* FePt2Pd6 in C2/m, No. 12, +1.5% shear strain between [001] and [010]: DFT-PBEsol net spin moment 0.55 μB per atom